Calculated properties

## rhombohedral RhFeO3 (R3c, rhombohedral)
DFT-r2SCAN results
magnetisation μ_0M computed with the r²SCAN functional: 0.00 T

## monoclinic CuAgRbF6 (C2/c, monoclinic)
r2SCAN+rVV10 results
largest altermagnetic splitting between spin-up and spin-down bands: 0.14 eV
average AM spin splitting: 0.031 eV
altermagnetic (AM) stabilisation energy ΔE = min(E_non-AM) − min(EAM): 7.8 meV per magnetic atom

## monoclinic Cd3Tl2PoTe3 (P2_1/m, monoclinic)
r2SCAN+rVV10 results
average volume per atom: 34.6 Å3/atom

## Na3Li5Fe4O12 (C2)
r2SCAN+U results
average volume per atom: 9.5 Å3/atom